Simulation summary

* AlLuY2O6 (R-3, No. 148), neutral O vacancy (VO), 30 atoms/cell: r²SCAN maximum change in position of a host atom 0.080 Å
* ordered Hf0.75Ti0.25Mo2 (P-4m2, No. 115): OFR2 N(E) within ~0.4 eV of E_F 0.607 states/eV per atom